1. Si(100)-(2×1):F with F–Si–Si–F dimers, F atom (in C5H2F6O2; bonded to C; F-C 1.33 Å; one of 3 alike) of reacted hexafluoroacetylacetone (enol) (inserted into a surface Si-Si bond), θ = 0.85 nm⁻²: r2SCAN+rVV10 (remark: other products may be lower) height above the topmost non-hydrogen atom of the adsorbate-free surface 1.3 angstrom
2. clean Ir(111), O atom (in C2CoNO3; bonded to C; O-C 1.17 Å) of reacted Co(CO)3(NO) (split into C2CoNO3 (on Ir) and CO (on Ir)), θ = 0.98 nm⁻²: r2SCAN+rVV10 (remark: other products may be lower) height above the topmost non-hydrogen atom of the adsorbate-free surface 3.0 angstrom
3. clean Cu(111), F atom (bonded to Nb; F-Nb 1.84 Å) of intact adsorbed NbF5, θ = 1.14 nm⁻²: r2SCAN+rVV10 height above the topmost non-hydrogen atom of the adsorbate-free surface 4.7 angstrom
4. clean Pt(111), C atom (bonded to 3 F and C; C-F 1.33 to 1.35 Å, C-C 1.53 Å) of intact adsorbed hexafluoroacetylacetone (enol), θ = 0.94 nm⁻²: r2SCAN+rVV10 height above the topmost non-hydrogen atom of the adsorbate-free surface 3.1 angstrom